Simulation summary

Compound	Space group	Functional	Result
HfSe3Te2	Cmcm	r2SCAN+rVV10	magnetic moment 0.0 μB/atom
Co2NbSi	Fm-3m	r²SCAN	E_f -0.4 eV atom⁻¹
PtRh3Te8	P-3m1	r²SCAN	magnetic moment 0.0 μB/atom
As7Cs3	F-43m	HSE	calculated minimum direct energy gap 1.80 eV; calculated E_gap with SO coupling 1.78 eV; density 1.52 g cm⁻³; ΔE vs. competing phases 153 meV/atom